Calculated properties

Calculations on a Co-on-Pd substitution (Co_Pd) (6-fold site) in TlPd₂Se₃ (P-3m1, no. 164) (1 in 12) with PBEsol (remark: doubtful: it relaxed to a cell whose proportions differ from the given one's by over 8%) yield an energy of substitution of 0.00 eV.